Computed values

ScAg2Cd (No. 225) by DFT (PBE) -> E_f -0.25 eV/atom
TaWS4, 2D slab by PET-OMAD-S (machine-learned potential) -> E_f -1.02 eV/atom
NiGe (No. 216) by DFT (PBE) (remark: doubtful: it includes the strain energy of another functional's geometry) -> E_f 0.28 eV/atom
Ti2Si3C3Sn2 (No. 160) by DFT-LDA -> E_f 0.28 eV/atom